First-principles data

At the DFT-r2SCAN level, Sr<sub>4</sub>CdHgAs<sub>4</sub> [Cm] shows a lowest zone-center optical phonon frequency (negative if imaginary) of 46.28 1/cm.
According to DFT-HSE06, silicon carbide [P-6m2] (pressurized to 3 GPa) has a calculated bandgap of 2.24 eV. Experimentally, SiC (3C) at ambient pressure has a band gap of 2.3 eV (indirect; same value listed for 0 K and room temperature).
According to MS-B86bl, BaCaBi<sub>2</sub>O<sub>4</sub>I<sub>2</sub> [Amm2] (+3% biaxial strain parallel to (001), zero out-of-plane strain) has a calculated lowest direct bandgap of 3.307 eV.
According to MACE-MPA-0 (machine-learned potential), Nb<sub>5</sub>CN<sub>4</sub> [P-6m2] has a formation energy from the elements of -0.88 eV/atom.
According to r2SCAN+D3(BJ), Ba<sub>2</sub>Ga<sub>2</sub>AlSi [P-4m2] has a calculated bandgap of 0.00 eV.
At the DFT-PBEsol level, Ti3InN [Pm-3m] shows an average volume per atom of 14.3 Å3/atom.
At the PET-OMAD-S (machine-learned potential) level, HfSiGe<sub>2</sub>O<sub>8</sub> [Cmmm] (remark: without LO-TO splitting) shows a highest phonon wavenumber at q = 0 (without LO–TO splitting) of 845 1/cm.
According to DFT (LDA), Hf<sub>2</sub>VPt [P4/mmm] has an average volume per atom of 16.8 Å3/atom.
At the MACE-MPA-0 (machine-learned potential) level, YScO<sub>4</sub> [Cm] (under biaxial strain of +2% in the (010) plane) shows a total energy per atom referenced to zero strain of 6.180 meV per atom and a mean in-plane stress (negative in compression) of 4.175 GPa.
According to SevenNet-l3i5 (machine-learned potential), LiTiNO [Pmmn] has a B<sub>0</sub> of 135 GPa.
According to rVV10, Sn2TeSe6 [P-31m] has a second-order elastic constant C<sub>44</sub> of 9.73 GPa, a largest normal-mode wavenumber at the simulation cell's Brillouin-zone center of 218.5 1/cm and a ν (Hill average) of 0.300.
According to r2SCAN+D3(BJ), RbZnBiF<sub>6</sub> [P312] has an electron effective mass of 1.10 m0.